First-principles data

Calculations on CaMn(CO3)2 in R-3, #148 with r2SCAN+U yield a maximum on-site magnetic moment of 4.30 μ_B, a saturation magnetisation μ_0M_s of 0.00 T and an energetic preference for ferromagnetism over the lowest-lying alternative ordering of -2 meV per magnetic atom. With DFT (PBE), we obtain for RbLiGd2O4 in Cmcm a maximum on-site magnetic moment of 6.78 μ_B, a saturation magnetisation μ_0M_s of 0.00 T and an energetic preference for ferromagnetism over the lowest-lying alternative ordering of -7 meV per magnetic atom.